## PdCu<sub>4</sub>As (No. 216)
PET-OMAD-S (machine-learned potential) results
lowest optical phonon at the zone centre (negative if imaginary): -63.72 cm⁻¹